Computed values

We ran r²SCAN+rVV10 on Bi2S5 (P1) and found that its V/N is 26.6 Å³/atom. When ZrPd4Pt (Cmmm) is calculated with r2SCAN meta-GGA, the V/N is 15.8 Å³/atom. When Cs12Ba6MnMo11O48 (P1) is calculated with r²SCAN+U, the V/N is 19.7 Å³/atom. We ran r2SCAN meta-GGA on BaSrNi2O4 (I4/mmm) and found that its V/N is 13.9 Å³/atom. We ran r2SCAN meta-GGA on Ca2ZnZrS5 (Pnma) (no spin) and found that its V/N is 21.3 Å³/atom. When MgScAlS4 (P4122) (no spin) is calculated with r²SCAN+rVV10, the V/N is 19.8 Å³/atom. When CrFe3B3 (Pnma) is calculated with r2SCAN meta-GGA, the V/N is 8.7 Å³/atom. When LaCu2Au4 (C2/c) is calculated with r2SCAN meta-GGA, the V/N is 18.4 Å³/atom.